First-principles data

## reaction Al(CH3)(Cp)* → Al(Cp)* + CH3* on Al/Sc-terminated Al3Sc(111)
rev-vdW-DF2 results
remark: this method missed its lab check
activation barrier from the adsorbed reactant: 0.66 eV

## ordered Hf0.5Zr0.5O2 (space group Cmmm), substitutional silicon impurity at the oxygen site, 4g site, 1 × Hf + 2 × Zr at avg. 2.10 Å
DD-RSH-CAM results
distance from the Si atom to its nearest neighbour, O (charge +6): 1.62 Å
displacement of the Si atom from the lattice site (charge +6): 1.85 Å
distance from the Si atom to its nearest neighbour, O (charge +4): 1.67 Å
displacement of the Si atom from the lattice site (charge +4): 1.77 Å
distance from the Si atom to its nearest neighbour, O (charge 0): 1.75 Å
displacement of the Si atom from the lattice site (charge 0): 1.04 Å

## a-InGaZnO (In:Ga:Zn = 2:2:1) with one O atom replaced by N, charge state -1, nitride ion, bond lengths N–Zn 1.94 Å and N–In 2.13, 2.14 and 2.26 Å
r2SCAN results
remark: a learned potential made the glass
highest harmonic wavenumber of the defect's atoms, with the host held: 632 cm-1
Bader charge of that N: -1.55 e

## β-phase ZrF4(100) with a single added ZrF4 unit, reaction Zr* + 4 F* + TMEDA(g) → ZrF4(TMEDA)(g) (TMEDA = tetramethylethylenediamine) at the added Zr atom (originally bonded to 6 F), 1.54 nm² surface cell
RPBE//r2SCAN+rVV10 results
remark: not checked against measurements
overall reaction energy per atom removed: -1.11 eV

## the gas-phase ligand exchange WOCl4 + AlI3 → WOCl3I + AlClI2
CCSD(T)//ωB97X-D3(BJ) results
remark: not checked against measurements
reaction enthalpy at 298 K: -4.8 kJ/mol

## fluorinated monoclinic HfO2(-111), with 18.3 F per nm², surface Hf atom (bonded to 3 O and 4 F, and to O of the adsorbate; 2.2 Å below the adsorbate-free surface's top heavy atom) beside intact adsorbed RuO4, coverage 0.76 per nm²
r2SCAN on r2SCAN+rVV10 geometries results
remark: the surface is metastable, as it has a lower form; a bond of the surface opens
Bader charge of Hf (ground state): 2.73 e
Bader charge of Hf (with the core hole, counting its charge): 2.91 e

## rutile TiO2 with 2 Y for Ti and 1 O vacancy in 8 formula units, lowest arrangement found, (110) film clamped to the lattice of RuO2, space group Cm, the ideal rutile cell's axes a ≤ b, single domain at 0 K and fixed strain
PBEsol results
remark: the same calculation in r2SCAN+rVV10 missed its lab check; the rutile cell is partly reconstructed; for one orientation of the dopants; the cell is polar, so this may be a frozen ferroelectric's response; undoped rutile TiO2 comes out much too soft
lowest principal static permittivity: 12.5
middle principal static permittivity: 39.1
highest principal static permittivity: 45.9

## gas-phase dissociative electron attachment e⁻ + tBuCl → tBu⁻ + Cl, parent molecule: tert-butyl chloride
CCSD(T)//ωB97X-D3(BJ) results
remark: not checked against measurements
thermochemical threshold energy at 0 K: 3.63 eV

## vapor-phase elimination of atomic H from CHCl2I to give CCl2I
B2GP-PLYP-D3(BJ)//ωB97X-D3(BJ) results
remark: not checked against measurements
bond dissociation energy at 0 K: 3.82 eV

## bare Mo(110), C atom (in C3H9Si; bonded to 3 H and Si) of the adsorbed product of the step SiHMe3 → SiMe3* + H*, coverage 0.89 per nm²
RPBE ΔSCF on r2SCAN+rVV10 geometries results
remark: its lab check passed, but had no case like this; the product may have lower forms
core-level C 1s binding energy (from the Fermi level, calibrated to one measured line): 283.87 eV

## a stack of Si3N4 on Si(001), interface 2
TASK results
remark: one small model of the interface; the same calculation in HSE06 missed its lab check
valence band offset (VBM of Si less that of amorphous Si3N4): 1.35 eV
conduction band offset (CBM of amorphous Si3N4 less that of Si): 2.15 eV

## rutile TiO2 with 2 Al for Ti and 1 O vacancy in 8 formula units, lowest arrangement found, (100) film at +2% biaxial strain, space group P1
HSE06 on r2SCAN+rVV10 geometries results
remark: not checked against measurements
calculated band gap: 3.85 eV

## reaction Al(C2H5)2(Cp)* → Al(C2H5)2* + (Cp)* on Al-terminated RuAl(100)
RPBE//rev-vdW-DF2 results
activation barrier from the adsorbed reactant: 0.37 eV
energy of the transition state relative to the gas-phase reactant: 0.16 eV

## native oxide of Co metal (wurtzite CoO(0001) model, 5.7 bridging OH groups per nm²), reaction RuCp2 → Ru(C5H5)* + C5H5* (RuCp2 = bis(cyclopentadienyl)ruthenium), 1.40 nm² supercell
rev-vdW-DF2//r2SCAN+rVV10 results
remark: r2SCAN+rVV10 missed its lab check on barriers; a lower path may exist; the saddle covers only part of the step; this method nearly closes the oxide's gap
activation barrier (from the adsorbed state): 2.18 eV
transition-state energy (relative to the separated reactants): 1.62 eV

## Ni2Si thermal ALD (Ni(CO)4 → SiHCl3 → H2) on Ni-terminated delta-Ni2Si(100) (b < a < c), doses: 10 Pa for 2 s then 100 Pa for 10 s then 100 Pa for 10 s, with 5 s purges
a mean-field microkinetic model on rev-vdW-DF2 (worse than guessing on published processes) results
remark: this model missed its lab check; growth from the precursor alone may be false; the model has no sink for the precursor's carbon, so any that stays limits growth; unlimited, CVD-like growth from an endless supply of gas, off the film's composition, with solid C favoured
net Ni growth per cycle (100 °C): 1900 atoms/nm²
net Si growth per cycle (100 °C): 0.11 atoms/nm²
net Ni growth per cycle (200 °C): 57000 atoms/nm²
net Si growth per cycle (200 °C): 1.5 atoms/nm²
net Ni growth per cycle (300 °C): 170000 atoms/nm²
net Si growth per cycle (300 °C): 15 atoms/nm²

## B + Ne system (two neutral atoms in free space), vs. Ecm, classical scattering on the repulsive part of V(r), lowest state found
scalar-relativistic CCSD(T) results
remark: not checked against measurements
momentum-transfer cross section (at 100 eV): 1.28 Å²
momentum-transfer cross section (at 300 eV): 0.673 Å²

## gaseous SnMe2(GeH3), name: (germyl)dimethyltin
ωB97M-V//ωB97X-D3(BJ) results
remark: not checked against measurements
adiabatic ionization energy: 6.41 eV

## non-crystalline ZrO2, one Ar atom, most stable site in a single supercell, center 2.11 Å from the nearest unperturbed host atom, shortest guest–host distance d(Ar–O) = 2.64 Å
rev-vdW-DF2 on r2SCAN+rVV10 geometries results
remark: not checked against measurements; a learned potential made the glass; bonds of the glass change
solution energy (from the free gas, negative if bound): 1.21 eV

## Si0.5Ge0.5(100)-(2×1), with one H on each dimer atom, after replacing 1.6 H per nm² by Br, removal of one surface atom as SiBr(g), 1.23 nm² cell
HSE06//r2SCAN+rVV10 results
remark: not checked against measurements; an upper bound; one random arrangement of the alloy
removal energy (at the easiest site found, with any ligands taken from the surface): 5.92 eV

## V_O+2H complex in a-GaZnO (Ga:Zn = 1:1), avg. over sites
HSE06 + transition-state theory with r2SCAN prefactors results
remark: a learned potential made the glass; not checked against measurements
log10 of the lowest-barrier hop's rate per second (charge 0, H moves among the metals, at 100 °C): -0.2
log10 of the lowest-barrier hop's rate per second (charge 0, H moves among the metals, at 250 °C): 3.7
log10 of the lowest-barrier hop's rate per second (charge 0, H moves among the metals, at 400 °C): 5.8

## SiBrCH3/C54-TiSi2(111) (Si-terminated)
rev-vdW-DF2 results
remark: this method missed its lab check
formation energy (against CH4(g), SiH4(g), HBr(g) and H2(g)): -1.19 eV

## non-crystalline InGaZnO4 formed by cooling at 3 kelvin per picosecond, Zn atom (bonded to 4 O; to 5 O without the defect; 2.50 Å from the defect) at an O vacancy holding one H (charge +1; as H on metal; the missing O was bonded to 1 In, 1 Ga and 2 Zn; nearest metals Ga at 1.9 Å, Zn at 2.1 Å, Zn at 2.5 Å, In at 2.6 Å and Ga at 3.5 Å)
r2SCAN results
remark: such values missed their lab check; a learned potential made the glass
quadrupole coupling C_Q of ⁶⁷Zn: -29.1 MHz
field-gradient asymmetry η: 0.86

## Cu vacancy on Al-terminated D513 Cu2Al3(0001), lowest-energy displacement pattern found for the top atoms in the termination's own unit cell
r2SCAN + transition-state theory with r2SCAN vibrations results
remark: this method missed its lab check on pure metals' adatoms; its lowest form is Al vacancy plus Al on Cu's site; a lower path may exist; this form of the face wouldn't be stable in equilibrium; an unusually large prefactor, for which the harmonic approximation is untested
log10 of the defect's own diffusion coefficient in cm²/s at 300 °C: -14.1
log10 of the surface mass-transport diffusivity δD in cm³/s at 100 °C (stoichiometric crystal): -37.6
log10 of the surface mass-transport diffusivity δD in cm³/s at 300 °C (stoichiometric crystal): -27.1
log10 of the surface mass-transport diffusivity δD in cm³/s at 400 °C (stoichiometric crystal): -24.2

## Cr + Te system (two neutral atoms in free space), lowest potential curve found, separated-atom asymptote set to zero
scalar-relativistic r2SCAN results
remark: not checked against measurements
interaction energy (0.3 Å apart): 7963.7 eV
interaction energy (0.35 Å apart): 5378.4 eV
interaction energy (0.4 Å apart): 3778.9 eV
interaction energy (0.45 Å apart): 2738.5 eV
interaction energy (0.5 Å apart): 2008.1 eV
interaction energy (0.6 Å apart): 1087.1 eV

## non-crystalline SiO2 with 4.1 surface OH groups per square nanometer, reaction O-H* + Si2Cl6 → O-Si(SiCl3)Cl2* + HCl, 1.45 nm² supercell, gas pressure 10 Pa
transition-state theory on ωB97M-V//r2SCAN+rVV10 results
remark: r2SCAN+rVV10 missed its lab check on sticking probabilities; one patch of a glass that a learned potential made; the saddle may be that of another motion; the slab has a lower form
log10 of the net rate per site in s⁻¹, ignoring competing reactions (150 °C): -2.7
log10 of the net rate per site in s⁻¹, ignoring competing reactions (250 °C): -2.5
log10 of the net rate per site in s⁻¹, ignoring competing reactions (350 °C): -2.4
log10 of the net rate per site in s⁻¹, ignoring competing reactions (450 °C): -2.2

## h-boron nitride (space group P63/mmc), palladium in an interstitial position
DD-RSH-CAM results
remark: a lower state may be missing; this method missed its lab check
highest stable charge: 2 e
lowest stable charge: -2 e

## p-OSG (SiCOH) with 2 CH3 per 3 Si (cell composition Si27C18O45H54), one NH3 molecule, diffusion bottleneck in a single cell, its center 1.95 Å from the closest atom of the guest-free glass, closest contact d(H···H) = 2.35 Å
PBE0-D3(BJ) on r2SCAN+rVV10 geometries results
remark: not checked against measurements; the glass is a bond-switching model; what the saddle joins is unconfirmed; one of the path's saddles is unconfirmed, so the barrier may be too low; a lower path may be missing
barrier to permeation (highest point of the easiest path through the glass, relative to the free gas): -0.17 eV
barrier to diffusion (highest point of the easiest path through the glass, relative to the lowest site): 0.21 eV

## N dangling bond (back-bonded to two Ga and one Al) near the Al2O3/Al0.25Ga0.75N(0001) interface, 1.3 Å into the Al0.25Ga0.75N from its (000-1) nitrogen-face interface with Al2O3 (interface 2)
HSE06 results
remark: one site in one model; this method failed its lab check on Si and SiC
vertical level above valence band of Al0.25Ga0.75N (charge 0 to -1): 2.41 eV
relaxation energy after the vertical transition (charge 0 to -1): 0.85 eV
vertical level above valence band of Al0.25Ga0.75N (charge -1 to 0): 0.78 eV
relaxation energy after the vertical transition (charge -1 to 0): 0.78 eV
mass-weighted displacement ΔQ between the charge states (0/-1): 1.7 amu^½ Å

## the gas-phase dissociative ionization e⁻ + Rh(C2H4)2 → Rh(C2H4)⁺ + C2H4 + 2 e⁻
B2GP-PLYP-D3(BJ)//ωB97X-D3(BJ) results
remark: not checked against measurements
thermochemical threshold energy at 0 K: 8.75 eV

## pentatitanium trisilicide (Ti5Si3) (space group P63/mcm), gold hopping between interstitial positions
r2SCAN results
magnetic moment of Au (at the transition state): 0.0 μB
relaxation volume (at the transition state): 21.5 Å³
shortest Au-Ti distance (at the transition state): 2.42 Å
shortest Au-Si distance (at the transition state): 2.79 Å

## substitutional S on one Si site 0.5 Å below the Si-terminated (112) surface of tetragonal WSi2, S displaced from the lattice site after relaxation
rev-vdW-DF2 results
remark: this method missed its lab check on pure metals; metastable, as a structure with a displaced host atom lies lower
substitution energy (S taken from gaseous H2S minus H2, Si returned to solid Si): -0.75 eV
segregation energy (from the like site 4.4 Å deep, negative if this site is favored): -1.62 eV

## the head-to-tail 90° domain wall on (011) in polar orthorhombic (Pca21) Hf0.75Zr0.25O2, a twin that exchanges b and c, by the operation (-a,c,b), cations ordered with one Zr in each 12-atom cell
r2SCAN results
remark: not checked against measurements
wall energy: 609.9 mJ/m²
barrier for the whole wall to move one step (with oxygen staying in its cation tetrahedron): 92.8 mJ/m²
change in polarization across the wall (with oxygen staying in its cation tetrahedron): 73.8 μC/cm²